According to r2SCAN+SOC, the (010) surface plane of Pd₆ZnIn₅ intermetallic (C2/m) (13.7 Å film) (remark: doubtful: it includes the strain energy of another functional's geometry) has an E_surf of 0.87 J m⁻².
At the optB86b-vdW level, the (100) surface of Pd2NiAu3Sn6 (C2/m) (10.8 Å film) (remark: doubtful: it includes the strain energy of another functional's geometry) shows an E_surf of 0.97 J m⁻².
At the r2SCAN+SOC level, the (110) surface plane of Hf₂MoRu intermetallic (P4/mmm) (4.6 Å film) (remark: doubtful: it includes the strain energy of another functional's geometry) shows an E_surf of 2.27 J m⁻².
According to PBEsol, the (112̄0) surface plane of magnesium lead selenide MgPbSe₂ (R3m) (10.0 Å film) has an E_surf of 0.45 J m⁻².
At the r2SCAN level, the (101̄0) surface plane of zirconium platinum silicide ZrPtSi (P6₃mc) (7.3 Å film) shows an E_surf of 2.18 J m⁻².
At the r2SCAN+rVV10 level, As1 La1 Ni1 Rh1 Sn1(100) (P4/nmm) (4.3 Å film) shows an E_surf of 1.23 J m⁻².
According to PBEsol, the (0001) surface plane of yttrium bismuth oxide YBiO₃ (R3̄) (9.8 Å film) has an E_surf of 0.86 J m⁻².
At the SOGGA level, the (110) surface of SrSbS2I (P21/m) (16.8 Å film) (remark: doubtful: it includes the strain energy of another functional's geometry) shows an E_surf of 0.19 J m⁻².
At the PBEsol level, the (010) surface of In4AlN5 (Cm) (3.4 Å film) shows an E_surf of 1.28 J m⁻².
At the HSE06 level, the (112̄0) surface plane of ScPtNiGa intermetallic (P6₃mc) (10.4 Å film) (remark: doubtful: it includes the strain energy of another functional's geometry) shows an E_surf of 1.60 J m⁻².
At the PET-OMat-S (machine-learned potential) level, the (001) surface plane of tantalum aluminum oxide Ta₂AlO₆ (P4₂/mnm) (17.9 Å film) shows an E_surf of 1.46 J m⁻².
At the LDA level, the (110) surface plane of NbMo₃ intermetallic (Fm3̄m) (11.2 Å film) (remark: doubtful: it includes the strain energy of another functional's geometry) shows an E_surf of 3.12 J m⁻².
According to HISS, the (0001) surface plane of titanium bismuth nitride Ti₆Bi₂N (P3̄m1) (4.8 Å film) (remark: doubtful: it includes the strain energy of another functional's geometry) has an E_surf of 1.58 J m⁻².
According to TM, the (112̄0) surface plane of BaMgAgGa intermetallic (R3m) (9.4 Å film) (remark: doubtful: it includes the strain energy of another functional's geometry) has an E_surf of 0.77 J m⁻².
At the SevenNet-l3i5 (machine-learned potential) level, the (112̄0) surface plane of rubidium lithium aluminum fluoride Rb₂LiAlF₆ (P3̄m1) (11.7 Å film) shows an E_surf of 0.28 J m⁻².
According to r2SCAN, Cu2 Ge1 Hg1 S2 Te2(110) (Fmm2) (11.6 Å film) has an E_surf of 0.34 J m⁻².
According to MACE-MPA-0 (machine-learned potential), As1 Au2 P1 Sr2(112̄0) (P6̄m2) (6.6 Å film) has an E_surf of 0.76 J m⁻².
At the HSE06 level, the (112̄0) surface plane of CoAg₂Cu intermetallic (R3m) (8.1 Å film) (remark: doubtful: it includes the strain energy of another functional's geometry) shows an E_surf of 0.95 J m⁻².
According to vdW-DF3-opt1, the (001) surface plane of magnesium nickel oxide MgNiO₃ (Pnma) (9.7 Å film) (remark: doubtful: it includes the strain energy of another functional's geometry) has an E_surf of 1.68 J m⁻².
According to HSE06, the (001) surface plane of CoPd₂ intermetallic (I4/mmm) (22.2 Å film) (remark: doubtful: it includes the strain energy of another functional's geometry) has an E_surf of 1.15 J m⁻².
According to PBEsol, the (101̄0) surface plane of VCu₂ intermetallic (P6/mmm) (14.3 Å film) has an E_surf of 2.67 J m⁻².
At the r2SCAN level, the (010) surface plane of ScZnSn intermetallic (Pnma) (8.6 Å film) shows an E_surf of 1.09 J m⁻².
According to HSE06, the (010) surface of Ta3W2C5 (Immm) (8.8 Å film) (remark: doubtful: it includes the strain energy of another functional's geometry) has an E_surf of 1.37 J m⁻².
According to PET-MAD-S 1.6 (machine-learned potential), the (112̄0) surface plane of PdAu₂ intermetallic (R3̄m) (8.5 Å film) has an E_surf of 1.31 J m⁻².
According to r2SCAN+rVV10+SOC, the (100) surface of Pt2Cu5Ge (Pbam) (13.1 Å film) (remark: doubtful: it includes the strain energy of another functional's geometry) has an E_surf of 2.08 J m⁻².
At the r2SCAN level, the (112̄0) surface plane of rubidium magnesium chromium fluoride RbMgCrF₆ (P312) (7.8 Å film) shows an E_surf of 0.73 J m⁻².
According to PET-MAD-S 1.6 (machine-learned potential), F1 Se1 Tl3(100) (P2₁/m) (15.2 Å film) has an E_surf of 0.21 J m⁻².
At the HSE06 level, the (001) surface plane of magnesium cobalt germanide MgCo₄Ge₆ (I4̄2m) (4.3 Å film) (remark: doubtful: it includes the strain energy of another functional's geometry) shows an E_surf of 1.70 J m⁻².
According to PET-OMat-S (machine-learned potential), the (0001) surface of Ti3In2 (R-3m) (4.9 Å film) has an E_surf of 1.32 J m⁻².
According to MACE-MPA-0 (machine-learned potential), the (001) surface of SrSeO3 (P21/m) (12.5 Å film) has an E_surf of 0.26 J m⁻².
At the HSE06 level, the (112̄0) surface plane of magnesium titanium carbide MgTi₂C (P6₃/mmc) (7.7 Å film) (remark: doubtful: it includes the strain energy of another functional's geometry) shows an E_surf of 2.18 J m⁻².
At the SevenNet-0 (machine-learned potential) level, Co2 Ge1 Mn2 Si1(112̄0) (P6̄m2) (4.0 Å film) shows an E_surf of 1.68 J m⁻².